| Formula | Case | Functional | Remark | Result |
|---|---|---|---|---|
| atomistic model 3 of SiO$_2$ on the (001) surface of silicon | Si atom (bonded to 4 O at 1.59 to 1.61 Å; 6.1 Å into the amorphous SiO2 from the interface) in a stack | HSE06 ΔSCF | atoms' shifts narrowly missed their lab check; one small model of the interface; the frozen core made Si's shifts 12% too large in test molecules; includes this model's interface dipole | core-level Si 2p binding-energy shift (relative to the mean line inside the Si) 4.04 eV |
| SiO$_2$/4H-SiC(11$\bar{2}$0) | Si atom (bonded to 3 O at 1.60 to 1.85 Å and 1 C at 1.82 Å; 2.7 Å from the defect's centre; 0.6 Å into the amorphous SiO2 from the interface) at an O vacancy (charge +1; spin moment 1 μB; 0.6 Å into the amorphous SiO2 from the interface) in a stack | r2SCAN ΔSCF on HSE06 geometries | atoms' shifts narrowly missed their lab check; one small model of the interface; the mean of any spin-split line; the frozen core made Si's shifts 12% too large in test molecules | core-level Si 2p binding-energy shift (relative to the same atom without the defect) 1.32 eV |
| silicon-I | $\mathrm{O_{i}}$–$\mathrm{Se_{Si}}$ complex, charge 0, atom: Si with 1 O at 1.61 Å, 2 Si at 2.32 Å and 1 Se at 2.43 Å, 1.6 Å from the defect | PBEsol ΔSCF on r2SCAN geometries | such values missed their lab check; one k-point can split like atoms by about 0.3 eV; the frozen core may make Si's shifts 10 to 20% too large; less sure, as charge may have moved towards the hole | core-level Si 2p binding-energy shift (relative to the perfect crystal) 1.04 eV |